{"formula": "ZrTaTi₂Ge₂", "sg": "P4mm", "xc": "LAK", "remark": "doubtful: it includes the strain energy of another functional's geometry", "formation energy [eV per atom]": -0.55}
{"formula": "KHCl2", "sg": "R-3m", "xc": "RPA@r2SCAN", "formation energy [eV per atom]": -1.35}
{"formula": "In₃Al₂AsSb₄", "sg": "R3m", "xc": "r2SCAN meta-GGA", "formation energy [eV per atom]": -0.28}
{"formula": "Al₆P₂As₃Sb", "sg": "P-4m2", "xc": "DFT-LDA", "formation energy [eV per atom]": -0.47}